Within r²SCAN, a Rh dopant on an In site (Rh_In) in InAl3P4 in P-43m (ordered alloy) is found to have a d_min(Rh–P), q = +2 of 2.29 Å, a rhodium displacement from the lattice site in the +2 charge state of 0.02 Å, a d_min(Rh–P), q = +1 of 2.31 Å, a rhodium displacement from the lattice site in the +1 charge state of 0.07 Å, a d_min(Rh–P), q = -1 of 2.36 Å and a rhodium displacement from the lattice site in the -1 charge state of 0.00 Å.